* bare W(110), Zn atom (bonded to 2 C, and to 4 W of the surface) of intact adsorbed ZnEt2, coverage 0.88 per nm²: r2SCAN ΔSCF on r2SCAN+rVV10 geometries (remark: not checked against measurements; at best metastable, as a reacted form is lower) work-function-corrected Zn 2p3/2 core-level shift relative to Zn bonded to 2 C in gaseous ZnEt2 (adsorbate-free surface Φ added) -2.36 eV, initial-state part of the Zn 2p3/2 shift (relative to Zn bonded to 2 C in gaseous ZnEt2, after adding the adsorbate-free surface's work function) 1.02 eV, final-state (screening) part of the Zn 2p3/2 shift (relative to Zn bonded to 2 C in gaseous ZnEt2, after adding the adsorbate-free surface's work function) -3.38 eV
* monoclinic hafnia in P2₁/c, lutetium–tin defect pair (Lu_Hf–Sn_Hf), charge -1, atom: O with 1 Sn at 2.00 Å, 1 Hf at 2.08 Å and 1 Lu at 2.16 Å, 2.0 Å from the defect: r2SCAN meta-GGA QTAIM atomic charge of O in the ground state -1.31 e, change in O Bader charge relative to the perfect crystal -0.01 e
* diffusion of the interstitial Cu along the Σ3 (111)[1-10] symmetric tilt grain boundary in rock-salt TiN: RPBE (remark: not checked against measurements) segregation energy of the defect from the TiN lattice interior (negative = trapped at the boundary) -0.12 eV
* 4H-SiC(0001), with one H on each top Si atom, etch step (*C)3Si• + CHF3(g) → (*C)3SiF + CHF2(g) (the dangling bond taking F from CHF3), 0.98 nm² cell: transition-state theory on RPBE//r2SCAN+rVV10 (remark: r2SCAN+rVV10 missed its lab check on barriers; on the hexagonally stacked one of this polytype's two terraces; semilocal DFT tends to lower or remove radicals' barriers) log₁₀ of the barrier-crossing rate (s⁻¹ per free site) from the gas phase at 25 °C and 1 Torr -15.3, log₁₀ of the barrier-crossing rate (s⁻¹ per free site) from the gas phase at 250 °C and 1 Torr -7.5, log₁₀ of the barrier-crossing rate (s⁻¹ per free site) from the gas phase at 600 °C and 1 Torr -3.1
* fluorinated monoclinic HfO₂(1̄11) surface at a F coverage of 18.3 nm⁻², reaction Hf* + 4 F* + H(Me2amd)(g) → Hf vacancy + HfF3(Me2amd)(g) + HF(g) (Me2amd = N,N'-dimethylacetamidinate) at a top Hf atom (originally bonded to 6 F; already out on the surface, 6.3 Å from its lattice site), in a rebuilt form of the surface, 1.31 nm² cell: HSE06-D3(BJ)//r2SCAN+rVV10 (remark: r2SCAN+rVV10 missed its lab check on which materials etch; the surface has many rebuilt forms, and lower ones may exist; the surface is metastable, as it has a lower form) energy change of the overall reaction per etched atom 2.60 eV
* alpha-gallium nitride, manganese–silicon defect pair (Mn_Ga–Si_Ga), in its lowest form at each charge: r2SCAN meta-GGA (remark: the pair may not be bound; not checked against measurements) lowest eigenvalue of the elastic dipole tensor in charge state +2, with the Fermi level at the VBM (positive for lattice expansion) -11.9 eV, middle of the three eigenvalues of the elastic dipole P, charge state q = +2, Fermi level pinned at the VBM, P > 0 for expansion -5.0 eV, maximum principal elastic dipole, charge +2, E_F − E_VBM = 0 (positive for expansion) 1.5 eV
* a free-standing (001) film of 6 cation layers cut from antipolar orthorhombic (Pbca) HfO2, indexed on a 10.0 × 5.2 × 5.0 Å cell, bare, doped with 2 Y for Hf and 1 O vacancy per 52 Å² cell, dopants in the second cation layer: PBEsol on r2SCAN+rVV10 geometries (remark: the same calculation in r2SCAN+rVV10 missed its lab check; includes a lasting rearrangement of the host; includes a move of the O vacancy to the surface; includes a rearrangement of a face with the dopants in the middle) segregation energy relative to the middle of the film (negative = favorable) -0.328 eV per Y
* 1 ML H(fcc)/Ru(0001), Hf atom (in a molecule with no bond to the surface; bonded to 3 N and 5 C) of intact adsorbed HfCp(NMe2)3, coverage 0.99 per nm²: r2SCAN+rVV10 (remark: at best metastable, as a reacted form is lower) minimum bond distance r_min(Hf–N) 2.05 Å, maximum bond distance r_max(Hf–N) 2.07 Å, minimum bond distance r_min(Hf–C) 2.48 Å, maximum bond distance r_max(Hf–C) 2.54 Å, height relative to the topmost heavy atom of the surface before adsorption 4.6 Å
* amorphous In-Zn oxide (In:Zn = 1:5), O atom (bonded to 4 Zn; 3.81 Å from the defect) at interstitial H (charge +1; as a hydroxyl; nearest metals Zn at 2.4 Å, Zn at 2.5 Å, Zn at 2.5 Å, Zn at 2.6 Å and In at 2.7 Å): LAK on r2SCAN geometries (remark: such values missed their lab check; a learned potential made the glass) ¹⁷O C_Q 2.67 MHz
* pristine β-Ga₂O₃(010), C atom (bonded to 3 H and Si; C-Si 1.85 Å) of intact adsorbed SiMe2(NMe2)2, coverage 0.73 per nm²: PBEsol ΔSCF on r2SCAN+rVV10 geometries (remark: not checked against measurements; the surface is metastable, as it has a lower form; at best metastable, as a reacted form is lower) carbon 1s core-level shift (CLS) vs. the C atom with 3 H and one Si as nearest neighbours in the free SiMe2(NMe2)2 molecule 0.86 eV
* clean (110) surface of InSb, reaction PH3(g) → PH2* + H* (dissociative adsorption; PH2 goes to the In atom and H to the Sb atom) at two bonded surface atoms (bare In and bare Sb), 1.80 nm² cell: transition-state theory on HSE06-D3(BJ)//r2SCAN+rVV10 (remark: r2SCAN+rVV10 missed its lab check on barriers) log10 r (r in s⁻¹ per free site), from the gas phase at 1 Torr and 300 °C -3.9, log10 r (r in s⁻¹ per free site), from the gas phase at 1 Torr and 400 °C -2.9, log10 r (r in s⁻¹ per free site), from the gas phase at 1 Torr and 500 °C -2.2, lg(k/s⁻¹), adsorbed state → TS, at 300 °C -0.7, lg(k/s⁻¹), adsorbed state → TS, at 400 °C 1.2, lg(k/s⁻¹), adsorbed state → TS, at 500 °C 2.6
* LaF₃(0001) slab, ligand transfer F* + AlCl3 → Cl* + AlFCl2, which hands Cl to a top La atom (originally bonded to 9 F), 1.33 nm² cell: transition-state theory on ωB97M-V//r2SCAN+rVV10 (remark: r2SCAN+rVV10 missed its lab check on barriers; a higher saddle may lie on the way; a lower path may exist; the products lie above the transition state) log10 of the rate coefficient in s⁻¹ for crossing the activation barrier from the adsorbed state, 150 °C 1.9, log10 of the rate coefficient in s⁻¹ for crossing the activation barrier from the adsorbed state, 250 °C 3.8, log10 of the rate coefficient in s⁻¹ for crossing the activation barrier from the adsorbed state, 350 °C 5.2